DFT results

initially bare amorphous HfO2, then modified (added HCl: 10.0 per nm²), recoil ejection of HCl from the surface, kick along the outward normal to the group HCl as a whole, which has no covalent bonds to the surface and whose Cl lies 1.31 Å below the highest atom, 1.19 nm² cell at 0 K, one trajectory after a recoil of 0.4014 eV by r2SCAN molecular dynamics (remark: may be off, as the trajectory didn't conserve energy well; a learned potential made the glass) -> force pulling the HCl back (at 355.3 fs) 0.05 eV/Å, force pulling the HCl back (at 434.8 fs) 0.05 eV/Å